Computed values

We ran LDA on VMn2Al (P42/mmc) (remark: doubtful: it includes the strain energy of another functional's geometry) and found that its relative energy E_rel (reference: Fm-3m ordering) is 35.88 meV per atom.